Calculated properties

According to r2SCAN, cubic Ti6SnPb (space group #210) has an electronic DOS in a window of about ±0.4 eV centered on the Fermi energy of 1.313 states/eV per atom.
According to OFR2, the (110) surface of TiNb (space group P4/nmm) (6.9 Å film) (remark: doubtful: it includes the strain energy of another functional's geometry) has a surface energy σ of 2.03 J/m^2.
According to HSE12, rhombohedral ordered Nb3Mo3PbSi0.5Ge0.5 (space group #146) has a computed bandgap energy of 0.00 eV.
According to PBEsol, the (100) surface of CeRh2Ge2 (space group I4/mmm) (8.2 Å film) has a computed bandgap energy of 0.00 eV.
According to PET-MAD-S 1.6 (machine-learned potential), monoclinic Sr3Cu2In4 (space group #12) has a bulk elastic modulus of 39 GPa.
According to r²SCAN+D3(BJ), YSc3CNS2 (space group C2/m) has an average volume per atom of 15.5 Å³/atom.
At the HSE06 level, the (100) surface of Mg2AuGaSe4 (space group I-42m) (5.9 Å film) shows an electron affinity of 4.04 eV.
According to HSE06@PBE, a sheet of monoclinic ordered WS1.5Se0.5 (space group #8) (layer count 1) (remark: doubtful) has an electron affinity of 3.59 eV.
At the PET-OMAD-S (machine-learned potential) level, orthorhombic CuPtSb(001) (space group #64) (12.9 Å slab) shows a surface energy σ of 1.39 J/m^2.
According to LDA, the P_N defect in orthorhombic Ti3ZnN (space group #63) (1/6 substitution) (remark: doubtful: it includes the strain energy of another functional's geometry) has an energy of substitution of 3.75 eV.
At the MACE-MPA-0 (machine-learned potential) level, monoclinic MnFeCoPd8 (space group #8) shows a bulk elastic modulus of 157 GPa.
According to PET-MAD-S 1.6 (machine-learned potential), monoclinic K2MgZrSe3S (space group #6) has an average volume per atom of 25.4 Å³/atom.